{"formula": "FeRh2Ti3", "sg": "P4/mmm, no. 123", "xc": "MACE-MPA-0 (machine-learned potential)", "formation energy from the elements [eV per atom]": -0.65}
{"formula": "Al3RhS6", "sg": "R-3, no. 148", "xc": "r2SCAN+D3(BJ)-ATM", "formation energy from the elements [eV per atom]": -1.09}
{"formula": "Sc6CuAuAl4", "sg": "I4/mmm", "xc": "r2SCAN+SOC", "formation energy from the elements [eV per atom]": -0.52}
{"formula": "LiO3Ru", "sg": "Pnma, no. 62", "xc": "r2SCAN+D3(BJ)-ATM", "formation energy from the elements [eV per atom]": -1.42}